Task: estimate the r2SCAN result for Ca3SnO4 in R-3m.
Answer: formation energy -2.56 eV/atom

Q: What does PBEsol give for SrFeAlTiN2(010) in P2_1/m, monoclinic?
A: The work function is 2.99 eV.

Task: estimate the derived from G0W0 from HSE06 result for Sc2Ge2TeF13 in P-1, triclinic.
Answer: widening of HSE06's gap by G0W0 0.64 eV

Task: estimate the r2SCAN+U+rVV10 result for TiSO4 in P-42m, tetragonal.
Answer: formation energy -2.20 eV/atom

Task: estimate the r2SCAN+U result for SrMnWO6 in Pmmm.
Answer: formation energy -2.33 eV/atom

Q: What does r2SCAN give for G-phase Ti6Co16Si7?
A: The formation energy is -0.53 eV/atom.

Task: estimate the r2SCAN+rVV10 result for ZnAl2GeSe6 in C2.
Answer: volume 24.4 Å³/atom

Task: estimate the r2SCAN+U result for YNiNbO5 in Pbam, orthorhombic.
Answer: density 5.58 g/cm³ and energy above competing phases 153 meV/atom